α-cristobalite SiO2(101) surface with 4.9 single silanol groups/nm², reaction O-H* + AlHMe2 → O-AlMe2* + H2 (first ligand exchange), 1.63 nm² surface cell / HSE06-D3(BJ)//r²SCAN+rVV10 (remark: r2SCAN+rVV10 missed its lab check on barriers) / activation barrier (from the adsorbed state): 0.69 eV / transition-state energy (relative to the separated reactants): -0.68 eV / reverse barrier (from the adsorbed products): 1.45 eV
a-HfO2 with a surface OH coverage of 6.7 per nm², reaction AsH3 → AsH2* + H* (with the H going to the surface's O), 1.19 nm² surface unit cell / rev-vdW-DF2//r²SCAN+rVV10 (remark: r2SCAN+rVV10 missed its lab check on barriers; one patch of a glass that a learned potential made; other bonds change too) / activation barrier (from the adsorbed state): 0.79 eV / transition-state energy (relative to the separated reactants): 0.36 eV
a-Al2O3 with a surface OH coverage of 7.2 per nm², reaction O-H* + SiMe2(NMe2)2 → O-SiMe2(NMe2)* + HNMe2 (SiMe2(NMe2)2 = bis(dimethylamino)dimethylsilane), 1.11 nm² surface unit cell / r²SCAN+rVV10 (remark: this method missed its lab check on barriers; a higher saddle may lie on the way; one patch of a glass that a learned potential made; the slab has a lower form) / activation barrier (from the adsorbed state): 0.86 eV / transition-state energy (relative to the separated reactants): -0.55 eV
Si(100)-(2×1):H with one H on each dimer atom, etch step (*Si)SiF3 + HF(g) → *SiH + SiF4(g) (HF breaking the last Si-Si back bond; once the site has reacted with 2 HF), surface unit cell of 1.18 nm² / RPBE//r²SCAN+rVV10 (remark: r2SCAN+rVV10 missed its lab check on barriers) / activation barrier (from the adsorbed state): 1.54 eV / transition-state energy (relative to the separated reactants): 1.61 eV / reverse barrier (from the adsorbed products): 3.20 eV / overall barrier (largest rise from any state to a later one, desorption included): 1.61 eV
clean Cu(111), reaction Hf(NEtMe)4 → Hf(NEtMe)3* + NEtMe* (Hf(NEtMe)4 = tetrakis(ethylmethylamido)hafnium), 1.48 nm² surface unit cell / r²SCAN+rVV10 (remark: this method missed its lab check on barriers) / activation barrier (from the adsorbed state): 0.41 eV / transition-state energy (relative to the separated reactants): -1.52 eV
2×1-reconstructed clean Si(001), reaction SiHCl3(g) → SiCl3* + H* (dissociative adsorption) at the two atoms of one dimer (bare Ge and bare Ge), surface cell area 2.36 nm² / r²SCAN+rVV10 (remark: this method missed its lab check on barriers) / activation barrier (from the adsorbed state): 0.59 eV / transition-state energy (relative to the separated reactants): 0.13 eV / reverse barrier: 2.00 eV / overall barrier (largest rise from any state to a later one): 0.59 eV
Zn2SiO4 (amorphous), reaction Si-O + H2O → Si-OH + H-O of one molecule with one Si-O bond, for the bond with the lowest-lying transition state identified / rev-vdW-DF2 on r²SCAN+rVV10 geometries (remark: barely checked against measurements; a learned potential made the glass; probably about 0.2 eV too low, to judge by coupled cluster on molecules; the search is unsure in glasses with a metal; the molecule may have easier ways to react; includes the molecule's move from another atom, where it may react more easily) / activation barrier (from the molecule's lowest state beside the bond): 0.73 eV
clean Ru(0001), reaction [C2F3O2]* + Hf(NMe2)4 → NMe2* + [C2F3O2]Hf(NMe2)3* (Hf(NMe2)4 = tetrakis(dimethylamido)hafnium) at a full inhibitor layer of CF3COOH (bound by CF3COOH → C2O2F3* + ½ H2; 6.3 per nm²), less one molecule per cell,, 1.57 nm² surface unit cell / rev-vdW-DF2//r²SCAN+rVV10 (remark: not checked against measurements; from a constrained structure, not a true saddle; the adsorbed precursor is ionized, so this holds only at about one per cell) / activation barrier (from the adsorbed state): 2.06 eV
pristine amorphous InGaZnO4, reaction H2 → H* + H* (dissociative adsorption), 1.16 nm² surface cell / r²SCAN+rVV10 (remark: this method missed its lab check on barriers; one patch of a glass that a learned potential made) / activation barrier (from the adsorbed state): 0.18 eV / transition-state energy (relative to the separated reactants): -0.06 eV
a-WO3 with 4.1 OH/nm² (W native oxide model), reaction MoOF4 → MoOF3* + F*, 1.46 nm² surface unit cell / rev-vdW-DF2//r²SCAN+rVV10 (remark: r2SCAN+rVV10 missed its lab check on barriers; one patch of a glass that a learned potential made; other bonds change too) / activation barrier (from the adsorbed state): 0.40 eV / transition-state energy (relative to the separated reactants): -0.40 eV
clean InN (10-10), reaction NH3(g) → NH2* + H* (dissociative adsorption; NH2 goes to the In atom and H to the N atom) at two bonded surface atoms (bare In and bare N), surface cell area 1.61 nm² / r²SCAN+rVV10 (remark: this method missed its lab check on barriers) / activation barrier (from the adsorbed state): 0.77 eV / transition-state energy (relative to the separated reactants): -0.70 eV / reverse barrier: 1.60 eV
Na2Si2O5 (amorphous), reaction Na-O + H2O → Na-OH + H-O of one molecule with one Na-O bond, for the bond with the lowest-lying transition state identified / PBE0-D3(BJ) on r²SCAN+rVV10 geometries (remark: barely checked against measurements; a learned potential made the glass; probably about 0.2 eV too low, to judge by coupled cluster on molecules; the search is unsure in glasses with a metal; not counting bonds whose product is barely a minimum) / activation barrier (from the molecule's lowest state beside the bond): 0.55 eV
fluorinated bixbyite In2O3(111), with 3.4 F per nm², ligand transfer F* + SOCl2 → Cl* + SOFCl, which hands Cl to a top In atom (originally bonded to 3 O and 3 F), 1.78 nm² cell / HSE06-D3(BJ)//r²SCAN+rVV10 (remark: r2SCAN+rVV10 missed its lab check on barriers; a higher saddle may lie on the way; the barrier may be largely the molecule's release from another site) / activation barrier (from the adsorbed state): 1.34 eV / transition-state energy (relative to the separated reactants): 0.39 eV / reverse barrier (from the adsorbed products): 0.22 eV
β-Si3N4(0001) with NH2 and NH coverages of 6.0 and 6.0 nm⁻², etch step (*N)2(*NH)SiH + H2O(g) → (*N)2SiH(OH)···*NH2 (H2O adding across the Si-N back bond (to *NH)), 1.50 nm² supercell / RPBE//r²SCAN+rVV10 (remark: r2SCAN+rVV10 missed its lab check on barriers) / activation barrier (from the adsorbed state): 1.89 eV / transition-state energy (relative to the separated reactants): 1.74 eV / reverse barrier: 0.73 eV
4H-SiC(11-20) with all other sites capped by H, reaction B(CH3)3(g) → B(CH3)2* + CH3* (dissociative adsorption; B(CH3)2 goes to the C atom and CH3 to the Si atom) at two bonded surface atoms (bare Si and bare C), surface cell area 1.07 nm² / rev-vdW-DF2//r²SCAN+rVV10 (remark: r2SCAN+rVV10 missed its lab check on barriers) / activation barrier (from the adsorbed state): 0.30 eV / transition-state energy (relative to the separated reactants): -0.14 eV / reverse barrier: 1.77 eV / overall barrier (largest rise from any state to a later one): 0.30 eV
TiN(111) surface with 1 ML of NH at the lattice positions of the next N layer, reaction N-H* + RuO4 → N* and (RuO4·H)*, 0.93 nm² surface unit cell / RPBE//r²SCAN+rVV10 (remark: r2SCAN+rVV10 missed its lab check on barriers; a structure isn't fully relaxed; includes a rearrangement of the surface) / activation barrier (from the adsorbed state): 0.53 eV